Simulation summary

[ωB97X-D3(BJ)] protolytic elimination of HCl from GeCl4 + CH3CH2OH to form GeCl3OCH2CH3 in the gas phase: ΔS‡ (298 K, 1 bar, singlet path, vs. separated reactants) = -164.6 J/(mol K), ZPVE term in the enthalpy barrier for the singlet channel with respect to infinitely separated reactants = -4.9 kJ/mol
[ωB97X-D3(BJ)] the gas-phase ligand exchange In(CH3)3 + GeH4 → InH(CH3)2 + GeH3CH3: ΔS‡ (298 K, 1 bar, singlet path, vs. separated reactants) = -158.3 J/(mol K), ZPVE term in the enthalpy barrier for the singlet channel with respect to infinitely separated reactants = 8.2 kJ/mol